DFT results

compound; symmetry; functional; calculated energy gap [eV]; lab value
V₂O₃; No. 206; HSE; 2.2; V2O3 (phase not stated): band gap 0.6 eV (approximate, insulating phase below about 150 K)
barylite-1O (BaBe₂Si₂O₇); -; an optimally tuned hybrid with spin-orbit coupling; 9.4; -
SrAs₂S₄; No. 1; HSE; 2.1; -
Be15CdGe16P32; P-4; HSE; 1.6; -